Simulation summary

| Compound | System | Theory | Remark | Initial-state O 1s core-level binding energy shift relative to the O average in the defect-free film [eV] | O 1s binding energy shift in the initial-state approximation, relative to the same atom without the defect [eV] |
|---|---|---|---|---|---|
| underdense amorphous InGaZnO4 of density 5.24 g/cm³ | O atom (bonded to 1 In, 1 Ga and 1 Zn; 3.23 Å from the defect) at interstitial H (charge -1; as a hydroxyl; nearest metals Zn at 2.5 Å, In at 2.7 Å, In at 2.9 Å, Zn at 3.0 Å and In at 3.4 Å) | r2SCAN | not checked against measurements; a learned potential made the glass; the structure isn't a minimum in HSE06; it may ionize in a larger cell; metals trap two of the electrons, and in HSE06 such forms are almost never as stable as charge +1; without the cell's charged background, about 0.2 eV higher per unit of positive charge; with the core hole its sign may differ | -1.07 | -0.26 |